crystal; system; theory; remark; electron work function [eV]
bare TiSi2(001) in the C54 phase; inhibitor layer of butanethiol (bound by BuSH → C4H9S* + H*), 1.57 nm² slab cell, inhibitor loading 0.6 molecules/nm²; r²SCAN+rVV10; the slab has a lower form; 3.54